First-principles data

Q: What does PET-MAD-S 1.6 (machine-learned potential) give for Pb4HgS5 in I4/mmm, tetragonal (remark: without LO-TO splitting)?
A: The highest optical phonon frequency at Γ is 290 cm^-1.

Task: estimate the TM result for Mg2TiSiN4 in Pmn21.
Answer: calculated energy gap 2.73 eV